1. gaseous BMe(NEt2), name: (diethylamido)(methyl)boron: G0W0@ωB97X-D3(BJ)//ωB97X-D3(BJ) (remark: not checked against measurements) EB of occupied level 7 (numbered from the HOMO, degenerate levels grouped) 13.9 eV, EB of occupied level 8 (numbered from the HOMO, degenerate levels grouped) 14.0 eV, EB of occupied level 9 (numbered from the HOMO, degenerate levels grouped) 14.4 eV, EB of occupied level 10 (numbered from the HOMO, degenerate levels grouped) 15.1 eV, EB of occupied level 11 (numbered from the HOMO, degenerate levels grouped) 16.3 eV, EB of occupied level 12 (numbered from the HOMO, degenerate levels grouped) 17.2 eV
2. gaseous AlCl(OEt), name: chloro(ethoxo)aluminium: G0W0@ωB97X-D3(BJ)//ωB97X-D3(BJ) (remark: not checked against measurements) EB of occupied level 7 (numbered from the HOMO, degenerate levels grouped) 14.8 eV, EB of occupied level 8 (numbered from the HOMO, degenerate levels grouped) 16.1 eV, EB of occupied level 9 (numbered from the HOMO, degenerate levels grouped) 16.7 eV, EB of occupied level 10 (numbered from the HOMO, degenerate levels grouped) 20.6 eV, EB of occupied level 11 (numbered from the HOMO, degenerate levels grouped) 24.2 eV, EB of occupied level 12 (numbered from the HOMO, degenerate levels grouped) 24.8 eV
3. gaseous Mo(NtBu)2F2, name: bis(tert-butylimido)difluoromolybdenum: G0W0@ωB97X-D3(BJ)//ωB97X-D3(BJ) (remark: not checked against measurements) EB of occupied level 7 (numbered from the HOMO, degenerate levels grouped) 13.0 eV, EB of occupied level 8 (numbered from the HOMO, degenerate levels grouped) 13.3 eV, EB of occupied level 9 (numbered from the HOMO, degenerate levels grouped) 13.4 eV, EB of occupied level 10 (numbered from the HOMO, degenerate levels grouped) 13.8 eV, EB of occupied level 11 (numbered from the HOMO, degenerate levels grouped) 14.2 eV, EB of occupied level 12 (numbered from the HOMO, degenerate levels grouped) 14.3 eV
4. gaseous NbF5(NH3), name: amminepentafluoroniobium: G0W0@ωB97X-D3(BJ)//ωB97X-D3(BJ) (remark: not checked against measurements) EB of occupied level 7 (numbered from the HOMO, degenerate levels grouped) 16.8 eV, EB of occupied level 8 (numbered from the HOMO, degenerate levels grouped) 17.3 eV, EB of occupied level 9 (numbered from the HOMO, degenerate levels grouped) 19.0 eV, EB of occupied level 10 (numbered from the HOMO, degenerate levels grouped) 30.0 eV, EB of occupied level 11 (numbered from the HOMO, degenerate levels grouped) 35.3 eV, EB of occupied level 12 (numbered from the HOMO, degenerate levels grouped) 36.3 eV
5. gaseous Ta(O)Me3, name: trimethyloxotantalum: G0W0@ωB97X-D3(BJ)//ωB97X-D3(BJ) (remark: not checked against measurements) EB of occupied level 7 (numbered from the HOMO, degenerate levels grouped) 22.0 eV, EB of occupied level 8 (numbered from the HOMO, degenerate levels grouped) 26.8 eV
6. gaseous ReOF4, name: tetrafluorooxorhenium: G0W0@ωB97X-D3(BJ)//ωB97X-D3(BJ) (remark: not checked against measurements) EB of occupied level 7 (numbered from the HOMO, degenerate levels grouped) 16.0 eV, EB of occupied level 8 (numbered from the HOMO, degenerate levels grouped) 16.3 eV, EB of occupied level 9 (numbered from the HOMO, degenerate levels grouped) 17.4 eV, EB of occupied level 10 (numbered from the HOMO, degenerate levels grouped) 18.1 eV, EB of occupied level 11 (numbered from the HOMO, degenerate levels grouped) 18.4 eV, EB of occupied level 12 (numbered from the HOMO, degenerate levels grouped) 18.4 eV
7. gaseous PCl2(NHMe), name: dichloro(methylamino)phosphine: G0W0@ωB97X-D3(BJ)//ωB97X-D3(BJ) EB of occupied level 7 (numbered from the HOMO, degenerate levels grouped) 14.2 eV, EB of occupied level 8 (numbered from the HOMO, degenerate levels grouped) 14.4 eV, EB of occupied level 9 (numbered from the HOMO, degenerate levels grouped) 15.7 eV, EB of occupied level 10 (numbered from the HOMO, degenerate levels grouped) 15.9 eV, EB of occupied level 11 (numbered from the HOMO, degenerate levels grouped) 17.0 eV, EB of occupied level 12 (numbered from the HOMO, degenerate levels grouped) 19.6 eV
8. gaseous RuI(CO), name: carbonyliodoruthenium: G0W0@ωB97X-D3(BJ)//ωB97X-D3(BJ) (remark: not checked against measurements; a ground state's spin is unsure) EB of occupied level 7 (numbered from the HOMO, degenerate levels grouped) 11.7 eV, EB of occupied level 8 (numbered from the HOMO, degenerate levels grouped) 12.6 eV, EB of occupied level 9 (numbered from the HOMO, degenerate levels grouped) 16.4 eV, EB of occupied level 10 (numbered from the HOMO, degenerate levels grouped) 16.6 eV, EB of occupied level 11 (numbered from the HOMO, degenerate levels grouped) 19.6 eV, EB of occupied level 12 (numbered from the HOMO, degenerate levels grouped) 20.0 eV
9. gaseous MoF5(OH), name: pentafluoro(hydroxo)molybdenum: G0W0@ωB97X-D3(BJ)//ωB97X-D3(BJ) (remark: not checked against measurements) EB of occupied level 7 (numbered from the HOMO, degenerate levels grouped) 18.0 eV, EB of occupied level 8 (numbered from the HOMO, degenerate levels grouped) 18.9 eV, EB of occupied level 9 (numbered from the HOMO, degenerate levels grouped) 20.2 eV, EB of occupied level 10 (numbered from the HOMO, degenerate levels grouped) 32.7 eV, EB of occupied level 11 (numbered from the HOMO, degenerate levels grouped) 36.5 eV, EB of occupied level 12 (numbered from the HOMO, degenerate levels grouped) 37.3 eV
10. gaseous Sb(NMe2), name: (dimethylamido)antimony: G0W0@ωB97X-D3(BJ)//ωB97X-D3(BJ) (remark: not checked against measurements; a ground state's spin is unsure) EB of occupied level 7 (numbered from the HOMO, degenerate levels grouped) 13.4 eV, EB of occupied level 8 (numbered from the HOMO, degenerate levels grouped) 14.0 eV, EB of occupied level 9 (numbered from the HOMO, degenerate levels grouped) 14.2 eV, EB of occupied level 10 (numbered from the HOMO, degenerate levels grouped) 15.0 eV, EB of occupied level 11 (numbered from the HOMO, degenerate levels grouped) 15.3 eV, EB of occupied level 12 (numbered from the HOMO, degenerate levels grouped) 15.6 eV